Simulation summary

## ZrSi2 (zirconium disilicide) [No. 63], freestanding 0.93-nm-diameter nanowire oriented along the [100] direction, wire stoichiometry Zr5Si10, 15 atoms in the 1D unit cell
DFT (r2SCAN) results
remark: partly reconstructed from the ideal cut; magnetic here, unlike the bulk, perhaps spuriously; its moments gain little, and may vanish with more k-points
maximum magnetic moment per atomic site: 0.20 Bohr magnetons
min. on-site moment μ_min (negative if antiparallel to μ_max): -0.01 Bohr magnetons
signed sum of atomic magnetic moments in the 15-atom cell: 0.56 Bohr magnetons